Calculated properties

Calculations on CoIn2 (I4/mcm) with MACE-MPA-0 (machine-learned potential) yield a stiffness matrix element C44 of 37.32 GPa, a Poisson's ratio (Hill) of 0.251, a polycrystalline longitudinal elastic wave velocity vl of 3.918 km s⁻¹, a transverse sound velocity vt of the polycrystalline aggregate of 2.261 km s⁻¹ and a θD from elastic constants of 280.3 K.
With DFT-PBEsol, we obtain for Al-site Zn (8-fold site) in Al4CoRh3 (P4/mmm) (sublattice concentration 1/16) a density of states within about 0.4 eV of the Fermi energy of 0.286 states/eV per atom and a near-EF spin polarization of 6.58 %.
Calculations on CaAgCu4 (I-4m2) with DFT (LDA) yield an average volume per atom of 14.1 Å^3/atom.
Calculations on As2BaCrNi (I-4m2) with DFT-PBEsol yield a unit-cell parameter a of 3.911 Å and a lattice constant c of 12.96 Å.